formula & symmetry & case & method & remark & result \\
\hline
Pt/Au(100), single adatom at a close-packed step & - & - & RPBE & the same calculation in r2SCAN+rVV10 missed its lab check on metal adatoms; the adatom is metastable, as it's lower once it enters or rearranges the surface & Ead at the lower side of the step edge (isolated-atom reference, negative = stable) -3.936 eV \\
diamond-cubic Ge & Fd-3m & Pd on Ge's site, at the measured lattice, charge 0 & r²SCAN & such values missed their lab check; the ground state's spin is unsure; one k-point can split like atoms by about 0.3 eV & Ge 2p EB(defective) − EB(pristine), initial state only, single atom, 3rd highest value of 3 kinds of site at 2.4 Å from the defect centre -0.71 eV; initial-state Ge 2p core-level binding energy shift relative to the pristine crystal for an atom 2.4 Å from the defect center (2nd highest value among 3 inequivalent site types at that distance) -0.27 eV; initial-state Ge 2p core-level binding energy shift relative to pristine bulk, averaged over 2 atoms at 2.4 Å from the defect center (highest value among 3 inequivalent site types at that distance) 0.06 eV; Ge 2p binding energy shift from the defect-free crystal in the initial-state approximation, for one atom 3.8 Å from the defect centre (lower value of 2 site types at this distance) -0.13 eV; initial-state ΔEB(Ge 2p) w.r.t. perfect crystal (avg. of 2 atoms at r = 3.8 Å from defect center, higher-valued of 2 site types at this r) 0.03 eV; Ge 2p binding energy shift from the defect-free crystal in the initial-state approximation, for one atom 3.9 Å from the defect centre (lower value of 2 site types at this distance) -0.14 eV \\
Mo(HBr)(NH₂)Br_ads → Mo(NH₂)Br_ads + HBr_ads on Mo₂N(001) (β phase, Mo/N surface termination) & - & - & harmonic transition-state theory on rev-vdW-DF2 & this method missed its lab check on barriers; the program warned about an electronic state & log10 of the reverse rate coefficient in s⁻¹ per surface site at 300 °C, for unit coverages of the reacting species 10.9 \\
MoC (molybdenum monocarbide) & P6̄m2 & vacancy-mediated La diffusion, Mo-site substitutional–vacancy pair, vacancy also on the Mo site & RPBE on r2SCAN geometries & not checked against measurements; activation energies built on it missed their lab check & activation energy for migration in three dimensions 4.27 eV; peak energy of the highest impurity–vacancy exchange step, measured from the most strongly bound impurity–vacancy pair 0.57 eV \\
NiCl₂ on the Ni-precovered (7.8 atoms nm⁻²), Ni/Si-terminated NiSi(111) surface & - & supercell area of 1.16 nm² & rev-vdW-DF2 & it may split as it lands & d_min(Ni–Si), adsorbate Ni to surface Si 2.30 Å; shortest bond from adsorbate Ni to surface Ni 2.55 Å; d_min(Cl–Ni), adsorbate Cl to surface Ni 2.26 Å; longest Ni-Cl bond length in the adsorbate 2.36 Å \\
monoclinic hafnium oxide & P2₁/c & C substitutional on O next to a Ta substitutional on Hf, net charge +2, electron spin 1/2, host O site with 3 bonds to Hf averaging 2.08 Å, symmetry close to C1 & r2SCAN on HSE06 geometries & - & total carbon spin population 0.68 electrons; total hafnium spin population 0.03 electrons; total oxygen spin population 0.25 electrons; total tantalum spin population 0.05 electrons \\
TaN (tantalum nitride) & P6̄2m & boron trapped by the tantalum vacancy, lowest in energy of the symmetry-distinct Ta sites, B–N coordination number 2 & r2SCAN+rVV10 on rescaled r2SCAN geometries & not checked against measurements; includes the vacancy's move to another kind of site & Eb of interstitial B to the vacancy (no ZPE, Eb > 0 for attraction) 2.47 eV; Eb(B–vacancy) for interstitial B (positive = bound, incl. r²SCAN ZPE) 2.49 eV \\
gas-phase ligand-exchange reaction RuCl₄ + AlI₃ → RuCl₃I + AlClI₂ & - & - & PBE0-D3(BJ)//ωB97X-D3(BJ) & not checked against measurements; a ground state's spin is unsure & singlet TS enthalpy at 298 K with respect to the isolated reactants (step 2 of 2) -92.4 kJ/mol \\
Ti₂N (dititanium nitride) & P4₂/mnm & vacancy-mediated Pd diffusion, Ti sublattice, paired with V_Ti, rich limits at the elemental references or the onset of spontaneous vacancy formation, other compounds not considered & r²SCAN & this method missed its lab check; diffusion in real samples may be far faster & diffusion activation energy at the equilibrium vacancy concentration under Ti-rich conditions 5.62 eV; diffusion activation energy at the equilibrium vacancy concentration under N-rich conditions 3.41 eV \\
CH₃CH₂I(ads) → C₂H₅(ads) + I(ads) on Ru(0001) at a CO precoverage of 9.8 nm⁻² & - & supercell area of 1.02 nm² & optB88-vdW//rev-vdW-DF2 & not checked against measurements & reaction energy E_rxn, non-interacting separate adsorbates -0.60 eV \\
monoclinic zirconia & P2₁/c & Pb substitutional on Zr, charge +1, spin 1/2, about C1 symmetry, nucleus: O with 3 Zr at 2.12 to 2.17 Å and 1 O at 2.31 Å, 2.31 Å from the atom with the most spin & HSE & - & p-orbital spin population in the atom's PAW sphere 0.334 electrons \\
reactant adduct in the vapor-phase protolysis step Sn(OH)₂Cl₂ + H₂O → Sn(OH)₃Cl + HCl & - & singlet state & PW6B95-D3(BJ)//ωB97X-D3(BJ) & not checked against measurements & ΔH(298 K) relative to separated reactants -49.4 kJ/mol \\
O vacancy with added 2 H near the interface of SiO2 on Si(001) (model 2) & - & z = 0.2 Å into amorphous SiO₂, with z = 0 at interface 1 & r²SCAN & one site in one model; shallow levels aren't counted & stable charge state throughout the Si band gap 0.00 e \\
AlH₃F* + ZrF₃* → ZrHF₃* + AlH₂F* on the Al-terminated (110) surface of D0₂₃ ZrAl₃ & - & - & rev-vdW-DF2 & this method puts whole depositions too far uphill & reaction energy E_rxn, non-interacting separate adsorbates -0.82 eV \\
Rh(CH3C(O)CHC(CH2)O)(acac)2 adsorbed on Rh(111) precovered with 23.5 B per nm² & - & 1.57 nm² cell, acac: acetylacetonate & optB88-vdW//rev-vdW-DF2 & the same calculation in rev-vdW-DF2 missed its lab check on clean surfaces; the surface itself rearranges; the layer rearranges into a lower form than its reference; the search may have missed a lower arrangement of the layer & change in E_ads with respect to the pristine surface (positive = less strongly bound) -0.97 eV \\
Sn-doped GaSb (F-43m, 2.7×10²⁰ cm⁻³, 1.56% of Ga sites substituted) & - & periodically arranged neutral impurities, cell dimensions from r2SCAN+rVV10 for the undoped crystal, no spin-orbit interaction & r²SCAN & not checked against measurements & Fermi energy referenced to the CBM (RBA, dopant-free host, same electron density) 0.424 eV; density of states at the Fermi energy for a rigid-band model of the pristine host with equal electron density 1.9e+21 per eV per cm³ \\